Simulation summary

Compound  Space group  System  Method  Remark  Result
Hg3Zn4Te7  Cm  -  r²SCAN  -  ΔEf -0.4 eV atom⁻¹
Cu6Ni5(001) surface  C2/m, #12  thickness t = 10.7 Å  SevenNet-0 (machine-learned potential)  -  specific surface energy 1.8 J m⁻²
tetragonal V2ZnO4  -  Mn replacing vanadium (Mn(V)), 1 of 8 replaced  PBEsol  -  unit-cell parameter a 5.847 Å; c 8.374 Å; ⟨d⟩ from the doped site to its 6 NNs 2.032 Å; relative variation of the volume per atom 0.195 %
PdTl2ClBr3(010) surface  Amm2, #38  thickness t = 15.2 Å  HSE06  -  calculated smallest direct gap 2.236 eV
Sn6V6La  P6/mmm, #191  Ge replacing Sn (Ge(Sn)) (site 1 of 3), 1 of 18 replaced  r²SCAN  -  unit-cell parameter a 5.527 Å; c 9.217 Å; ⟨d⟩ from the doped site to its 6 NNs 2.726 Å; relative variation of the volume per atom -0.927 %
WNbSi2C4  P3m1, #156  -  r²SCAN  -  electronic DOS in a window of about ±0.4 eV centered on the Fermi energy 0.338 states/eV per atom
Ca4Zn2N2BiSb  Pm, #6  -  MACE-MPA-0 (machine-learned potential)  -  bulk modulus B 50 GPa
SnPtSe(100) surface  Pca21, #29  thickness t = 12.5 Å  mBEEF  -  calculated band gap Eg 0.0 eV
SnBi2FeO6(010) surface  P21/c, #14  thickness t = 6.0 Å  r²SCAN+rVV10  -  magnetic moment per atom 0.4 μ_B/atom
AlZn4Ti5(110) surface  P4/mmm, #123  thickness t = 7.9 Å  HSE06  -  magnetic moment per atom 0.6 μ_B/atom
Au3V2  P4/nmm, #129  -  PBEsol  doubtful  bulk modulus B 180 GPa
Ge3Si  R-3  neutral Ge interstitial, 64-atom cell  r²SCAN  doubtful: the cell, or its vacuum, may be too small for this result  maximum host-atom displacement 0.562 Å